Calculated properties

At the RPBE//rev-vdW-DF2 level, the dissociation of adsorbed RuF4 into adsorbed RuF3 and F on Ru(0001) (remark: this method puts whole depositions too far uphill) shows a reaction energy (each species adsorbed separately) of -0.64 eV.
At the RPBE//rev-vdW-DF2 level, the reaction SiH2OH* → SiHOH* + H* on Mo(110) (remark: not checked against measurements) shows a reaction energy (each species adsorbed separately) of -0.43 eV.
According to RPBE//rev-vdW-DF2, the surface reaction Mo(NH)I3(ads) → Mo(NH)I2(ads) + I(ads) on the Mo/N-terminated (001) plane of β-Mo2N (remark: this method puts whole depositions too far uphill; the program warned about an electronic state) has a reaction energy (each species adsorbed separately) of -0.51 eV.
At the RPBE//r2SCAN+rVV10 level, the etch step (*Ge)GeI3 → *GeI + GeI2(g) (GeI2 leaving) on H/Ge(111) at a coverage of one H on every top-layer Ge atom (1.25 nm² supercell) (remark: not checked against measurements) shows a reaction energy (to the adsorbed products, before desorption) of 0.06 eV.